{"formula": "splitting of surface-bound Si3H8 into surface-bound SiH3SiH2SiH2 and H on the Ni/Si-terminated (111) face of NiSi already carrying 1.7 CH2CHCH2 adsorbates per square nanometer", "case": "in-plane cell area 1.16 nm²", "xc": "rev-vdW-DF2", "remark": "the saddle has no imaginary mode on a rigid slab; the saddle is mainly another motion than the bond's breaking", "Si-H bond length in the transition state (breaking bond) [angstrom]": 1.52, "net Bader charge on the adsorbate in the activated complex [e]": -0.05, "ZPE(TS) − ZPE(reactant state) [eV]": -0.02}